DFT results

Compound & Symmetry & System & Functional & Remark & Result \\
\hline
cubic OsAl & Pm-3m & osmium-site platinum, chemical potentials bounded by the elemental phases or spontaneous vacancy formation, competing compounds not considered & PBEsol on r2SCAN geometries & not checked against measurements & solution energy (Os-rich, Pt from bulk Pt) -1.66 eV; solution energy (Al-rich, Pt from bulk Pt) -2.36 eV \\
amorphous phase of GeSe & - & one H2 molecule, at the minimum-energy site of one simulation cell, centre 2.91 Å from the closest atom of the guest-free glass, closest contact H···Se = 2.75 Å & r2SCAN+rVV10 & not checked against measurements; a learned potential made the glass & solution energy (from the free gas, negative if bound) -0.01 eV; zero-point correction to the solution energy 0.07 eV \\
cubic nickel monoaluminide & Pm-3m & aluminum-site yttrium & r2SCAN & not checked against measurements & solution energy (against bulk Y and bulk Al) 2.27 eV \\
interstitial Al in amorphous Al2SiO5 & - & defect charge +1, EF at mid-gap, mean over cells (lowest-energy site in each) & PBEsol on r2SCAN geometries & not checked against measurements; a learned potential made the glass & solution energy (against bulk Al) -0.68 eV \\
interstitial Rh in amorphous GeS2 & - & defect charge +1, EF at mid-gap, mean over cells (lowest-energy site in each) & r2SCAN & not checked against measurements; a learned potential made the glass; the guest binds to a flaw of the glass in some cells; the glass settled further in some cells & solution energy (against bulk Rh) 0.03 eV; solution energy (against a free Rh atom) -5.38 eV \\
cubic hafnium carbide & Fm-3m & hafnium-site rhodium & PBEsol on r2SCAN geometries & not checked against measurements & solution energy (against bulk Rh and bulk Hf) 4.48 eV \\
orthorhombic zirconium disilicide & Cmcm & zirconium-site tantalum & optB86b-vdW on r2SCAN geometries & not checked against measurements & solution energy (against bulk Ta and bulk Zr) 1.35 eV \\
hexagonal pentatitanium trisilicide & P6_3/mcm & titanium-site antimony, lowest of the nonequivalent sites, elemental-reference or zero-vacancy-energy bounds for the rich limits, equilibrium with other compounds disregarded & PBEsol on r2SCAN geometries & not checked against measurements & solution energy (Ti-rich, Sb from bulk Sb) 2.52 eV; solution energy (Si-rich, Sb from bulk Sb) 1.18 eV \\